Ba2TaAs3 [Cmcm], neutral As-on-Ta antisite, 24-atom cell, from the pure elements; r²SCAN; formation enthalpy: 3.1 eV
Ti₃Pt₃Ge₂Si [Imm2], neutral Pt on the Ge site (Pt_Ge), 36-atom cell, from the pure elements; PET-OMat-S (machine-learned potential); formation enthalpy: 1.7 eV